Calculations on an unsupported (-101) nanosheet comprising 5 cationic layers of m-HfO2 (P21/c) (clean slab) with r²SCAN+rVV10 (remark: not checked against measurements) yield a surface stress component parallel to the 5.18 Å lattice vector (positive = tensile) of -1.87 N/m, a surface stress in the in-plane direction orthogonal to the 5.18 Å edge of the surface cell (positive values tensile) of 5.44 N/m and a magnitude of the surface shear stress along the 5.18 Å cell edge of 0.16 N/m.